Calculated properties

When the neutral Zn vacancy (site 2 of 2) in ordered Mg0.25Zn0.75Rh (space group R-3m, No. 166) (32-atom supercell, elemental reference states) is calculated with DFT (PBEsol), the E_f is 3.36 eV.

When a neutral As vacancy in CaYNi2As2 (space group P-3m1) (24-atom cell, from the pure elements) is calculated with DFT (LDA) (remark: doubtful: it includes the strain energy of another functional's geometry), the E_f is 4.42 eV.

We ran DFT (PBEsol) on a neutral Zn-on-Ga antisite defect in ZnGaAlSe3Te (space group P1, No. 1) (35-atom supercell, elemental reference states) and found that its E_f is 0.79 eV.

We ran DFT (PBEsol) on a neutral N interstitial in Zr4AlAs (space group P4/mcc) (24-atom cell, from the pure elements) and found that its E_f is -1.80 eV.

We ran hybrid DFT (HSE06) on the neutral Pt vacancy (next to 2 Al and 10 Pt) in Pt7Al (space group Fm-3m, No. 225) (32-atom cell, Al-rich growth conditions) (remark: doubtful: it includes the strain energy of another functional's geometry) and found that its E_f is 0.62 eV.

When the neutral Ge vacancy in ordered TiSi0.75Ge0.25 (space group P2/m, No. 10) (32-atom supercell, elemental reference states) is calculated with PET-OMat-S (machine-learned potential), the E_f is 1.94 eV.

When the neutral Mg vacancy (site 1 of 2) in Mg4CdZnO6 (space group C2/m, No. 12) (24-atom supercell, elemental reference states) is calculated with DFT (LDA) (remark: doubtful: it includes the strain energy of another functional's geometry), the E_f is 8.76 eV.

We ran DFT (PBEsol) on a neutral Te-on-Na antisite defect in Rb5NaO2Te (space group P4/mmm, No. 123) (36-atom supercell, elemental reference states) and found that its E_f is -0.40 eV.

We ran r2SCAN+D3(BJ)-ATM on the neutral N vacancy (site 3 of 7) in Sc4Al3N7 (space group Cm, No. 8) (42-atom supercell, elemental reference states) and found that its E_f is 4.14 eV.

We ran r2SCAN+D3(BJ) on a neutral H interstitial in Hf4ZnN2 (space group P21/m, No. 11) (28-atom supercell, elemental reference states) and found that its E_f is -0.65 eV.

We ran mBEEF on the neutral Al vacancy (site 2 of 6) in Al6N4PSb (space group Cm, No. 8) (24-atom supercell, elemental reference states) (remark: doubtful: it includes the strain energy of another functional's geometry) and found that its E_f is 1.59 eV.

When the neutral Mo vacancy in SnMoSe4 (space group Cm, No. 8) (36-atom supercell, elemental reference states) is calculated with DFT (r2SCAN) (remark: doubtful: it includes the strain energy of another functional's geometry), the E_f is 2.38 eV.

We ran r2SCAN+D3(BJ)-ATM on a neutral P-on-As antisite in InGaPAs (space group P-4m2) (32-atom cell, from the pure elements) and found that its E_f is -0.06 eV.

When a neutral Ge-on-As antisite defect in BeCdGe2As4 (space group I-4, No. 82) (32-atom supercell, elemental reference states) is calculated with DFT (PBEsol), the E_f is 0.77 eV.

We ran r2SCAN+D3(BJ)-ATM+SOC on a neutral Mg-on-Zn antisite defect (site 1 of 4) in MgCd2Zn4Te7 (space group R3m, No. 160) (42-atom supercell, elemental reference states) (remark: doubtful: it includes the strain energy of another functional's geometry) and found that its E_f is -1.06 eV.

When a neutral He interstitial in lanthanum titanium trioxide (LaTiO3) (space group R-3c, No. 167) (30-atom supercell, elemental reference states) is calculated with hybrid DFT (HSE06) (remark: doubtful: it includes the strain energy of another functional's geometry), the E_f is 2.06 eV.

When a neutral Ca vacancy (4-fold site) in Sr2Ca3Zn2 (space group P-1) (35-atom cell, from the pure elements) is calculated with MACE-MPA-0 (machine-learned potential), the E_f is 1.11 eV.

We ran DFT (r2SCAN) on the neutral N self-interstitial in Ca2VN3 (space group Cmc21, No. 36) (36-atom supercell, elemental reference states) and found that its E_f is 1.73 eV.

We ran DFT (LDA) on a neutral F interstitial in In5AlN3P3 (space group P3m1, No. 156) (36-atom supercell, elemental reference states) (remark: doubtful: it includes the strain energy of another functional's geometry) and found that its E_f is -2.22 eV.

We ran DFT (PBEsol) on a neutral Ir-on-Mn antisite defect in Hf3MnIr2 (space group P4/mmm, No. 123) (24-atom supercell, elemental reference states) (remark: doubtful) and found that its E_f is -0.91 eV.

We ran optB86b-vdW on the neutral Sn self-interstitial in Ag6InSn (space group P-6m2, No. 187) (24-atom supercell, elemental reference states) (remark: doubtful: it includes the strain energy of another functional's geometry) and found that its E_f is 2.67 eV.

We ran DFT (r2SCAN) on the neutral O vacancy (site 2 of 2) in Nb2VO6 (space group P42/mnm, No. 136) (36-atom supercell, elemental reference states) (remark: not the ground state) and found that its E_f is 6.48 eV.

When a neutral B interstitial in silicon(IV) oxide (SiO2) (space group P1, No. 1) (24-atom cell, Si-rich growth conditions) is calculated with BLYP (remark: doubtful: it includes the strain energy of another functional's geometry), the E_f is 2.73 eV.

We ran r2SCAN+SOC on a neutral Pt-on-Zr antisite defect (14-fold site) in Zr4PtCu (space group P4/mmm, No. 123) (24-atom supercell, elemental reference states) (remark: doubtful: it includes the strain energy of another functional's geometry) and found that its E_f is -0.22 eV.